| compound | case | functional | remark | result |
|---|---|---|---|---|
| Ge-substituted wurtzite GaN (cation-site fraction 18.8%) with compensating cation vacancies (cation-site fraction 6.25%) | zero pressure, one Ga36Ge9N48 SQS, single-domain state | DFT-r2SCAN | not checked against measurements | piezoelectric constant e33 0.72 C/m²; piezoelectric constant e31 -0.39 C/m²; piezoelectric constant e15 -0.27 C/m²; piezoelectric constant e31,f of a clamped film -0.56 C/m² |
| c-BAs | H-H pair (H(i)–H(i)), energetically preferred configuration in each charge state | DFT-HSE06 | not checked against measurements | relaxation volume (charge 0) 11.5 Å³; slope of the formation energy with tensile biaxial strain in the (001) plane (charge 0) -159 meV/%; slope of the formation energy with tensile strain under uniaxial stress along [110] (charge 0, minimum over orientations) -114 meV/%; slope of the formation energy with tensile strain under uniaxial stress along [110] (charge 0, maximum over orientations) -42 meV/% |
| transition state of the gas-phase reaction Hf(CH3)2Cp2 + cyclo[NHSiH2NHSiH2] → Hf(NHSiH2NHSiH2CH3)(CH3)Cp2 | singlet path; second reactant: a molecular model of a silazane ring of two Si; surface modeled: silicon nitride | ωB97X-D3(BJ) | - | magnitude of the imaginary frequency 148 cm-1; Hf-Si distance (additional bond between the two reactants) 3.25 Å; Hf-Si Mayer bond order (additional bond between the two reactants) 0.17; total Hirshfeld charge on the first reactant's atoms 0.04 e |
| gas-phase reaction Cd(NEtMe)2 → Cd(NHMe)(NEtMe) + C2H4 | - | transition-state theory on ωB97M-V//PBE0-D3(BJ) | not checked against measurements; a lower saddle may have been missed | log10 of the high-pressure rate constant in s⁻¹ (200 °C) -14.9; log10 of the high-pressure rate constant in s⁻¹ (300 °C) -10.0; log10 of the high-pressure rate constant in s⁻¹ (400 °C) -6.5 |
| [Cd(C2H3N3)(H2O)5]2+ cation in aqueous media | octahedral, singlet, ligand bound by 1 ring N, protonated at ring N; ligand, in any protonation state: 1,2,4-triazole | B3LYP-D4/C-PCM with no outer waters | - | bond length from Cd to the ligand's ring N 2.265 Å; shortest bond length from Cd to water 2.349 Å; longest bond length from Cd to water 2.368 Å |
| Al_4 on the (101) surface of α-cristobalite SiO2 bearing 4.9 F atoms per nm² | lowest-energy structure found, unreacted with the surface | DFT-PBEsol | the same calculation in r2SCAN+rVV10 missed its lab check; rests on an intact structure that is metastable against reacting with the surface | binding energy per atom against isolated adatoms (positive if bound) 1.60 eV; energy to detach one atom as an isolated adatom 2.28 eV; energy per atom relative to the bulk metal 2.05 eV; binding energy per atom against free atoms (positive if bound) 1.76 eV; energy to split into adsorbed clusters of 2 and 2 atoms 3.28 eV |
| Ge-Si bond oxidation in an aqueous medium with H2SO5 as the oxidizing agent (SiGe represented by a GeH2(SiH3)-SiH3 cluster) | 3 extra explicit H2O, preassociated etchant at 1 mol/L, concerted oxidation | LC-ωPBE-D3(BJ)/SMD//B3LYP-D4 | this method missed its lab check | Gibbs energy of the reactant complex relative to the separated reactants (25 °C) 29.0 kJ/mol; Gibbs energy of the transition state relative to the separated reactants (Ge-O forms, Si-O forms, Ge-Si breaks, O-O breaks and 2 H transfers, 25 °C) 147.2 kJ/mol; Gibbs energy of the product complex relative to the separated reactants (25 °C) -419.2 kJ/mol |
| bare (110) face of tungsten | reaction Hf(NMe2)4 → C8H23HfN4* + H* (by C-H scission; Hf(NMe2)4 = tetrakis(dimethylamido)hafnium) at a full inhibitor layer of ethanethiol (bound by EtSH → C2H5S* + ½ H2; 6.1 per nm²), supercell area 1.48 nm², p_gas = 10 Pa | transition-state theory on optB88-vdW//r2SCAN+rVV10 | not checked against measurements; the inhibitors move aside, over an unknown barrier; with estimated vibrations | Arrhenius activation energy of the reaction from the adsorbed state (250 °C) 2.36 eV; log10 of the rate constant of the reaction from the adsorbed state in s⁻¹ (250 °C) -14.2; log10 of the reaction probability per collision (250 °C) -27.6 |
| bare (110) face of molybdenum | 2,2,6,6-tetramethyl-3,5-heptanedione (enol) adsorbed, simulation cell cross-section 1.54 nm² | transition-state theory on rev-vdW-DF2//r2SCAN+rVV10 | this method missed its lab check on desorption | Arrhenius activation energy of molecular desorption (250 °C) 2.73 eV; log10 of the rate constant of molecular desorption in s⁻¹ (150 °C) -12.7; log10 of the rate constant of molecular desorption in s⁻¹ (250 °C) -6.4; log10 of the rate constant of molecular desorption in s⁻¹ (350 °C) -2.3; log10 of the rate constant of molecular desorption in s⁻¹ (450 °C) 0.7 |
| diamond (C) | C self-interstitial (C(i)), energetically preferred configuration in each charge state | DD-r2SCAN | - | relaxation volume (charge +1, Fermi level at the valence band top) 10.4 Å³; relaxation volume (charge +1, Fermi level at the conduction band bottom) 11.3 Å³; slope of the formation energy with tensile biaxial strain in the (001) plane (charge +1, Fermi level at the valence band top, minimum over orientations) -799 meV/%; slope of the formation energy with tensile biaxial strain in the (001) plane (charge +1, Fermi level at the valence band top, maximum over orientations) -235 meV/%; slope of the formation energy with tensile strain under uniaxial stress along [110] (charge +1, Fermi level at the valence band top, minimum over orientations) -395 meV/%; slope of the formation energy with tensile strain under uniaxial stress along [110] (charge +1, Fermi level at the valence band top, maximum over orientations) -117 meV/% |
| gas-phase reaction Rh(thd)(C2H4)2 + H2 → RhH(C2H4)2 + Hthd | thd: 2,2,6,6-tetramethyl-3,5-heptanedionato | ωB97M(2)//PBE0-D3(BJ) | not checked against measurements; the saddle lies below the separated products; oxidative addition wasn't searched | activation enthalpy at 298 K (one step, from separated reactants) 129.8 kJ/mol |
| splitting of adsorbed cyclo[CH(SiI)CHCHCHCH] into adsorbed Cp and adsorbed SiI on the Ni/Si-terminated (111) facet of NiSi | - | r2SCAN+rVV10//rev-vdW-DF2 | the same calculation in rev-vdW-DF2 missed its lab check; the barrier may be too low, as DFT didn't follow the whole path | activation barrier from the adsorbed reactant 0.65 eV |